[transition-state theory on r2SCAN+rVV10 with PBEsol's prefactor] a single Co adatom at an A step (with a square microfacet) of Rh(111) (remark: this method missed its lab check on barriers; the slab's magnetism may be an artefact; only a scale, as the barrier is under 3 kT): single-path rate of terrace migration by hopping at 400 °C = 3e+11 s⁻¹
[transition-state theory on PBEsol] Zr/Zn(0001) (single adatom, B step, triangular microfacet) (remark: the same calculation in r2SCAN+rVV10 missed its lab check on barriers; probably depends on the cell's size; the prefactor is assumed, and may be tenfold off): single-path rate of terrace migration by hopping at 25 °C = 0.0017 s⁻¹, single-path rate of terrace migration by hopping at 100 °C = 2.9 s⁻¹, single-path rate of terrace migration by hopping at 250 °C = 15000 s⁻¹, single-path rate of terrace migration by hopping at 400 °C = 1.8e+06 s⁻¹
[transition-state theory on r2SCAN+rVV10 with PBEsol's prefactor] single Mg adatom at a square-microfacet (A-type) step on the Pd(111) surface (remark: this method missed its lab check on barriers; the slab's magnetism may be an artefact; only a scale, as the barrier is under 3 kT): single-path rate of terrace migration by hopping at 100 °C = 2.6e+11 s⁻¹, single-path rate of terrace migration by hopping at 250 °C = 5.2e+11 s⁻¹, single-path rate of terrace migration by hopping at 400 °C = 7.6e+11 s⁻¹
[transition-state theory on RPBE with PBEsol's prefactor] single Mn adatom at a square-microfacet (A-type) step on the Ru(0001) surface (remark: the same calculation in r2SCAN+rVV10 missed its lab check on barriers): single-path rate of terrace migration by hopping at 25 °C = 1.1e+10 s⁻¹, single-path rate of terrace migration by hopping at 100 °C = 3.3e+10 s⁻¹, single-path rate of terrace migration by hopping at 250 °C = 1.1e+11 s⁻¹